{"formula": "SiO2", "sg": "#1", "case": "-3.6% equibiaxial strain in (001), other strain components zero", "xc": "GLLB-SC", "theoretical VBM–CBM gap [eV]": 10.29, "experiment": "unstrained SiO2 (phase not stated): band gap 9.0 eV (300 K)"}